{"formula": "GaPtNi2", "sg": "P4/mmm, #123", "xc": "r²SCAN", "formation energy from the elements [eV per atom]": -0.39}
{"formula": "VNa3OS3", "sg": "Pnma, #62", "xc": "r2SCAN+rVV10", "formation energy from the elements [eV per atom]": -1.57}
{"formula": "InGd3O6", "sg": "R-3, #148", "xc": "r²SCAN", "formation energy from the elements [eV per atom]": -3.25}
{"formula": "AlMoHf", "sg": "Cmcm, #63", "xc": "r²SCAN", "formation energy from the elements [eV per atom]": -0.36}
{"formula": "spinel CdY2Te4", "xc": "r²SCAN", "formation energy from the elements [eV per atom]": -1.36}
{"formula": "SrGeSe2", "sg": "Pmc2_1, #26", "xc": "r2SCAN+rVV10", "formation energy from the elements [eV per atom]": -1.29}
{"formula": "IrMnO4", "sg": "Cmmm, #65", "xc": "r²SCAN", "formation energy from the elements [eV per atom]": -1.44}
{"formula": "AlZnSr2", "sg": "R3m, #160", "xc": "r²SCAN", "formation energy from the elements [eV per atom]": -0.22}